compound  space group  system  theory  calculated Eg^dir [eV]  lab value
gallium selenide (GaSe)  #12  two-dimensional crystal, 1-layer slab  HSE06@PBE  2.944  bulk GaSe (phase not stated): smallest direct gap 2.0 eV (single crystal, 298 K, E0 reflection peak at zone centre, same for both polarizations)
monoclinic gallium oxide  -  (100) face, 18.2 Å thin film  PBE0@PBE  4.408  bulk Ga2O3 (β, C2/m): smallest direct gap 4.9 eV (ARPES)